Simulation summary

Within DFT-r2SCAN, the Zr-Ir compound ZrIr5 (space group P2/m) is found to have a K_0 of 309 GPa. The (10-10) surface of AuBi (space group P63/mmc) (11.9 Å film) was studied in HSEsol, where its DOS within ~0.2 eV of E_F equals 0.330 states/eV per atom.